α-In2Se3-prototype In2S3 bilayer (top layer fourfold side down, bottom layer fourfold side up) sliding from AcBbA BcCaB to AcBbA CaAbC, at 8 GPa vertical pressure, sites listed from the bottom up, capitals for anions by r²SCAN+rVV10 (remark: not checked against measurements) -> magnitude of the vacuum-level difference across a freestanding α-In2Se3-type In2S3 layer on this lattice 1.64 V